First-principles data

[GGA-PBEsol] Ge2 Se1 Sn1 Te2(11-20) (#156), 6.3 Å thick layer: surface energy = 0.45 J/m2
[MACE-MPA-0 (machine-learned potential)] As1 Fe1 Sb1(100) (#31), 6.0 Å thick layer: surface energy = 1.09 J/m2